Q: What does PET-OMAD-S+D3(BJ) (machine-learned potential) give for monoclinic AlGaSc2N4 (space group #8)?
A: The bulk modulus B0 is 225 GPa.